V₆AgNi in #200; r2SCAN; average DOS within approximately ±0.2 eV of the Fermi level 1.498 states/eV per atom
KVOBr₃Cl in #1; HSE06; calculated direct band gap 2.052 eV
ZrTaSnS₆ in #156, at 2 GPa; HSE06+D3(BJ); average DOS within approximately ±0.2 eV of the Fermi level 0.221 states/eV per atom
IrIn₂ in #140; HSE06; elastic stiffness constant C33 163.8 GPa; elastic stiffness constant C44 45.75 GPa; Poisson's ratio (Voigt–Reuss–Hill average) 0.258; longitudinal sound speed in the polycrystalline material 3.518 km s⁻¹; S-wave velocity of the polycrystalline material 2.009 km s⁻¹; Θ_D (elastic) 244.2 K
Mg₂In₂O₅ in #160; LDA; V/N 12.8 Å3/atom
HfTiCSb in P63mc; PET-OMat-S (machine-learned potential); arithmetic mean of the Voigt and Reuss shear moduli 76.08 GPa; isotropic Young's modulus in the Voigt–Reuss–Hill (VRH) scheme 192.5 GPa; elastic stiffness constant C11 219.4 GPa; elastic stiffness constant C12 94.77 GPa; elastic stiffness constant C13 94.74 GPa; elastic stiffness constant C33 223.8 GPa
Ga2S2Te in I41md, +0.75% biaxial strain in the (110) plane; r²SCAN50; calculated E_g 5.45 eV
Mg₄ClF₇ in #6; mBEEF; E_form -3.48 eV atom⁻¹
Ca₄Cd₂SbAsBi₂ in #8, on the lattice of Ca4Zn2SbAsBi2; r2SCAN; calculated direct band gap 0.642 eV
Sc3Pd2Zn in P4/mmm; PET-OMat-S (machine-learned potential); lowest Γ-point phonon frequency excluding acoustic modes (imaginary reported as negative) 81.64 cm^-1
Hf₂Ge in #140, +1% uniaxial strain along [110]; LDA; average DOS within approximately ±0.2 eV of the Fermi level 0.393 states/eV per atom; strain energy per atom 1.237 meV/atom; uniaxial stress (+ tensile, − compressive) 2.176 GPa
SrYScTe4 in P2/m, +0.8% biaxial strain in the (001) plane; HSE06; V/N 36.3 Å3/atom
MgCd₂Zn₂O₅ in #160, -2% biaxial strain in the (10-10) plane; SevenNet-0+D3(BJ) (machine-learned potential) (remark: without LO-TO splitting); ω_max(Γ) 589 cm^-1
γ-GaSe in #160, -2% uniaxial strain along [1-100]; rVV10; strain energy per atom 2.522 meV/atom; uniaxial stress (+ tensile, − compressive) -1.582 GPa
double perovskite Ba₂ScSbO₆; PBEsol; static ε_r 23.0; vs lab value: Ba2ScSbO6 (tetragonal): static permittivity = 24.3 (at 1 MHz)
zincblende Si₀.₅Ge₀.₅; AM05; calculated E_g 0.53 eV; vs lab value: Si0.5Ge0.5 (alloy, amorphous): optical gap = 1.43 eV (film, hydrogenated a-Si,Ge:H, about 50 at.% Ge, magnetron sputtered, Tauc plot)